CdBr$_{2}$, two-dimensional structure, on the lattice of HgBr2
functional: TPSS
electron effective mass: 0.50 mₑ

MgZnF4 (space group Cmmm)
functional: DFT (LDA)
electron effective mass: 0.50 mₑ

Mg$_{3}$CdZn$_{2}$S$_{6}$ (space group P3m1, No. 156)
functional: revPBE
electron effective mass: 0.21 mₑ

ordered In$_{0.5}$Ga$_{0.5}$N (space group Cm, No. 8)
functional: revPBE+D3(BJ)
electron effective mass: 0.08 mₑ

Ba$_{2}$Sb$_{2}$O$_{5}$ (space group P2$_{1}$/c, No. 14), +2% biaxial strain in the (001) plane
functional: PBEsol+D3(BJ)
electron effective mass: 0.52 mₑ

YGaAl2N4 (space group Cm)
functional: DFT-PBEsol
electron effective mass: 0.24 mₑ

KSn$_{2}$Cl$_{5}$ (space group I4/mcm, No. 140)
functional: DFT-PBE
remark: doubtful
electron effective mass: 0.53 mₑ

ordered AlP$_{0.75}$As$_{0.25}$ (space group R3m, No. 160)
functional: DFT-PBE
electron effective mass: 0.33 mₑ

PbZnSSe (space group R3m, No. 160), on the lattice of CdZnSSe
functional: vdW-DF-cx
electron effective mass: 0.40 mₑ

InAl2Sb2As (space group Imm2)
functional: DFT-PBEsol
electron effective mass: 0.06 mₑ

NaNbO$_{3}$ (space group R3m, No. 160)
functional: DFT-PBE
electron effective mass: 0.87 mₑ

BaAl$_{2}$ZrO$_{6}$ (space group R32, No. 155)
functional: DFT-PBEsol
electron effective mass: 1.09 mₑ